First-principles data

Compound  Symmetry  System  Functional  Remark  Result
Au5Pd4  I4/mmm, No. 139  -  EAM (force field)  -  elastic constant C44 53.15 GPa; Poisson's ratio (Hill average) 0.405; longitudinal speed of sound in a polycrystal 3.694 km/s; transverse speed of sound in a polycrystal 1.474 km/s; elastic Debye temperature 197.4 K
Al4As3Ga2P3  P3m1, No. 156  -  MACE-MPA-0 (machine-learned potential)  -  elastic constant C44 32.02 GPa; Poisson's ratio (Hill average) 0.306; Vickers hardness (empirical estimate) 5.626 GPa; longitudinal speed of sound in a polycrystal 6.149 km/s; transverse speed of sound in a polycrystal 3.249 km/s; elastic Debye temperature 385.0 K
Bi2GeN  P6_3/mmc, No. 194  -  MACE-MPA-0 (machine-learned potential)  -  elastic constant C44 25.92 GPa; Poisson's ratio (Hill average) 0.394; longitudinal speed of sound in a polycrystal 3.294 km/s; transverse speed of sound in a polycrystal 1.376 km/s; elastic Debye temperature 165.2 K
AlCLi  P6_3/mmc, No. 194  -  PET-OMAD-S (machine-learned potential)  -  elastic constant C44 41.18 GPa; Poisson's ratio (Hill average) 0.237; longitudinal speed of sound in a polycrystal 7.970 km/s; transverse speed of sound in a polycrystal 4.676 km/s; elastic Debye temperature 678.0 K
Hg2Zn5S4Se3  R3m  -  Stillinger-Weber (force field)  -  elastic constant C44 26.49 GPa; Poisson's ratio (Hill average) 0.334; longitudinal speed of sound in a polycrystal 4.416 km/s; transverse speed of sound in a polycrystal 2.203 km/s; elastic Debye temperature 260.5 K
ordered AlP0.8As0.2  R-3m, No. 166  -  MACE-MPA-0 (machine-learned potential)  -  elastic constant C44 50.87 GPa; Poisson's ratio (Hill average) 0.287; longitudinal speed of sound in a polycrystal 6.855 km/s; transverse speed of sound in a polycrystal 3.745 km/s; elastic Debye temperature 487.1 K
SrPtMnGe2  I-4m2  -  MACE-MPA-0 (machine-learned potential)  -  elastic constant C44 46.04 GPa; Poisson's ratio (Hill average) 0.286; longitudinal speed of sound in a polycrystal 4.012 km/s; transverse speed of sound in a polycrystal 2.195 km/s; elastic Debye temperature 269.1 K
YSc4Ni5  P4/mmm  -  MACE-MPA-0 (machine-learned potential)  -  elastic constant C44 34.19 GPa; Poisson's ratio (Hill average) 0.321; longitudinal speed of sound in a polycrystal 5.287 km/s; transverse speed of sound in a polycrystal 2.717 km/s; elastic Debye temperature 354.6 K
CaCd2AsSb  P3m1  on the lattice of CaMg2AsSb  PET-OMat-S (machine-learned potential)  -  elastic constant C44 20.76 GPa; Poisson's ratio (Hill average) 0.292; longitudinal speed of sound in a polycrystal 3.692 km/s; transverse speed of sound in a polycrystal 2.002 km/s; elastic Debye temperature 223.6 K
PtPd6Hg  P4/mmm  -  PET-OMat-S (machine-learned potential)  -  elastic constant C44 58.19 GPa; Poisson's ratio (Hill average) 0.385; longitudinal speed of sound in a polycrystal 3.950 km/s; transverse speed of sound in a polycrystal 1.706 km/s; elastic Debye temperature 227.9 K
CdPb6Te7  I4/mmm, No. 139  -  PET-OMat-S (machine-learned potential)  -  elastic constant C44 9.51 GPa; Poisson's ratio (Hill average) 0.299; longitudinal speed of sound in a polycrystal 2.813 km/s; transverse speed of sound in a polycrystal 1.506 km/s; elastic Debye temperature 153.7 K
VRh7  P-6m2  -  SevenNet-l3i5 (machine-learned potential)  -  elastic constant C44 56.76 GPa; Poisson's ratio (Hill average) 0.364; longitudinal speed of sound in a polycrystal 5.580 km/s; transverse speed of sound in a polycrystal 2.578 km/s; elastic Debye temperature 358.9 K
Nb2PbTi  P4_2/mmc, No. 131  -  PET-OMat-S (machine-learned potential)  doubtful: the cell is unstable against strain in DFT  elastic constant C44 17.94 GPa; Poisson's ratio (Hill average) 0.436; longitudinal speed of sound in a polycrystal 3.935 km/s; transverse speed of sound in a polycrystal 1.321 km/s; elastic Debye temperature 166.9 K
Cu3Fe7Ni2Pd2  P4mm, No. 99  -  SevenNet-0 (machine-learned potential)  -  elastic constant C44 78.76 GPa; Poisson's ratio (Hill average) 0.365; longitudinal speed of sound in a polycrystal 5.187 km/s; transverse speed of sound in a polycrystal 2.392 km/s; elastic Debye temperature 348.2 K
In2Ir2MnPdTi2  P-4m2, No. 115  -  PET-OMat-S (machine-learned potential)  -  elastic constant C44 87.46 GPa; Poisson's ratio (Hill average) 0.353; longitudinal speed of sound in a polycrystal 4.617 km/s; transverse speed of sound in a polycrystal 2.203 km/s; elastic Debye temperature 293.9 K
HfO6ScTa  P-31c, No. 163  -  SevenNet-0 (machine-learned potential)  -  elastic constant C44 74.13 GPa; Poisson's ratio (Hill average) 0.295; longitudinal speed of sound in a polycrystal 5.765 km/s; transverse speed of sound in a polycrystal 3.107 km/s; elastic Debye temperature 447.2 K
ordered Sn0.0625Ge0.125Si0.8125  P-42m, No. 111  -  MACE-MPA-0 (machine-learned potential)  -  elastic constant C44 53.82 GPa; Poisson's ratio (Hill average) 0.274; Vickers hardness (empirical estimate) 6.445 GPa; longitudinal speed of sound in a polycrystal 6.743 km/s; transverse speed of sound in a polycrystal 3.761 km/s; elastic Debye temperature 447.4 K
Al7AsSb6  I-4m2  -  MACE-MPA-0 (machine-learned potential)  -  elastic constant C44 33.62 GPa; Poisson's ratio (Hill average) 0.300; Vickers hardness (empirical estimate) 3.862 GPa; longitudinal speed of sound in a polycrystal 4.683 km/s; transverse speed of sound in a polycrystal 2.503 km/s; elastic Debye temperature 271.3 K
CaSrPBr  R3m  -  PET-OMat-S (machine-learned potential)  -  elastic constant C44 14.04 GPa; Poisson's ratio (Hill average) 0.255; longitudinal speed of sound in a polycrystal 4.065 km/s; transverse speed of sound in a polycrystal 2.331 km/s; elastic Debye temperature 248.2 K
HfSe10Sn4  P-3m1, No. 164  -  SevenNet-0+D3(BJ) (machine-learned potential)  doubtful: it relaxed to a cell whose proportions differ from the given one's by over 8%  elastic constant C44 8.31 GPa; Poisson's ratio (Hill average) 0.320
Al3Cu3Rh  R3m, No. 160  -  PET-OMat-S (machine-learned potential)  -  elastic constant C44 42.70 GPa; Poisson's ratio (Hill average) 0.328; longitudinal speed of sound in a polycrystal 5.316 km/s; transverse speed of sound in a polycrystal 2.689 km/s; elastic Debye temperature 375.2 K
Au3CoNi12  P4/mmm, No. 123  constrained to the CoNi12Cu3 lattice  PET-OMat-S (machine-learned potential)  -  elastic constant C44 150.4 GPa; Poisson's ratio (Hill average) 0.341; longitudinal speed of sound in a polycrystal 5.871 km/s; transverse speed of sound in a polycrystal 2.881 km/s; elastic Debye temperature 434.2 K
TaNi4  I4/m  -  MACE-MPA-0 (machine-learned potential)  -  elastic constant C44 117.5 GPa; Poisson's ratio (Hill average) 0.326; longitudinal speed of sound in a polycrystal 5.161 km/s; transverse speed of sound in a polycrystal 2.624 km/s; elastic Debye temperature 381.0 K
PdSc5Zn4  P4/mmm, No. 123  -  PET-OMAD-S (machine-learned potential)  -  elastic constant C44 59.56 GPa; Poisson's ratio (Hill average) 0.283; longitudinal speed of sound in a polycrystal 4.978 km/s; transverse speed of sound in a polycrystal 2.739 km/s; elastic Debye temperature 347.9 K